DFT results

1. BaY2Ag3 in P4/mmm, (110) surface, 10.5 Å film: HSE06 N(E) within ~0.2 eV of EF 0.667 states/eV per atom
2. BaInCrF6 in P3m1: r²SCAN largest local spin magnetic moment μ_spin 2.541 Bohr magnetons
3. Cu2 O4 Si1 Zn1 in No. 12: r²SCAN a-axis lattice constant 11.36 Å, unit-cell edge length b 2.815 Å, c 5.222 Å
4. Nb4 W3(0001) slab in No. 166, 13.0 Å film: HISS+SOC vacuum work function 4.2 eV
5. Fe2SnF6 in C2/m: r²SCAN volume 14 A^3/atom
6. In6 S1 Se8 in No. 8, neutral Se vacancy (site 3 of 8), 45-atom cell: HSE06+D3(BJ) (remark: doubtful: the cells may differ in a second way, such as a distortion that only some of them made, so their differences needn't come from the stated change) calculated largest gap near EF 1.126 eV, calculated E_LUMO − E_HOMO 1.126 eV
7. Al1 Bi1 S2 in No. 13: PET-OMat-S (machine-learned potential) isotropic shear modulus μ (Hill approximation) 23.15 GPa, VRH Young's modulus 62.48 GPa, Poisson's ratio (Voigt–Reuss–Hill average) 0.349, longitudinal wave velocity of the polycrystalline aggregate 4.242 km s⁻¹, S-wave velocity of the polycrystalline material 2.041 km s⁻¹, θD from elastic constants 242.3 K
8. SrSi2-type BaSi₂, Mn replacing Si, 1 in 16: HSE06 calculated E_LUMO − E_HOMO 0.092 eV, largest local spin magnetic moment μ_spin 4.360 Bohr magnetons
9. Ba2 I2 Mg1 S2(100) slab in No. 139, 9.9 Å film: r²SCAN calculated E_gap 3.0 eV
10. In1 Rh1 Zn1 Zr1 in No. 216, Ta replacing Zr, 1 in 8: r²SCAN ΔE_sub 1.1 eV
11. In4 Sb1 Se3(100) slab in No. 139, 8.8 Å film: r2SCAN+D3(BJ) N(E) within ~0.2 eV of EF 0.314 states/eV per atom
12. Cr2 S4 Zr1, (001) surface slab, about 11 Å thick (on the ordered crystal's own axes), with O for the outermost S: HSE06 calculated E_gap 0.0 eV
13. Co5 Mn1 Ni4 in No. 47: HISS N(E) within ~0.4 eV of EF 0.304 states/eV per atom, near-EF spin polarization -32.72 %, largest local spin magnetic moment μ_spin 4.218 Bohr magnetons
14. Ge1 O4 Sr2 in No. 70, In replacing Ge, 1 in 4: vdW-DF2 M_tot per cell 1 Bohr magnetons, largest local spin magnetic moment μ_spin 0.129 Bohr magnetons
15. Al1 B2 N3 in No. 186: MS0 calculated largest gap near EF 4.615 eV, calculated E_LUMO − E_HOMO 4.615 eV
16. Ir1 La8 Pt5 in No. 82: r²SCAN formation energy -1.1 eV atom⁻¹
17. Al1 Cu2 Fe1 O4 in No. 164: PBEsol+DMFT calculated E_gap 2.4 eV
18. Li1 Rh1 Se2(10-10) slab in No. 164, 16.3 Å film: HSE06 (remark: doubtful: it includes the strain energy of another functional's geometry) surface energy 0.8 J/m^2
19. Ca1 Rh1 Si1(100) slab in No. 129, 4.1 Å film: HISS N(E) within ~0.2 eV of EF 0.759 states/eV per atom
20. ordered W₀.₅Mo₀.₅STe in No. 164, neutral Te interstitial, 48-atom cell: r2SCAN0 calculated largest gap near EF 0.410 eV, calculated E_LUMO − E_HOMO 0.410 eV
21. ordered In₀.₆Al₀.₄P₀.₂Sb₀.₈(010) slab in No. 8, 4.4 Å film: PBEsol CBM depth below vacuum 3.7 eV
22. Br6 Ga2 Ra1 in No. 146: PET-MAD-S 1.6+D3(BJ) (machine-learned potential) volume 35 A^3/atom
23. Mo1 Ni2 Ti3 in No. 123, neutral Ti vacancy (next to 8 Ni and 6 Ti), 24-atom cell, from the pure elements: PBEsol defect formation enthalpy ΔHf 2.5 eV
24. Au1 Cu1 Ni2(100) slab in No. 119, 7.3 Å film: LDA (remark: doubtful: it includes the strain energy of another functional's geometry) surface energy 2.5 J/m^2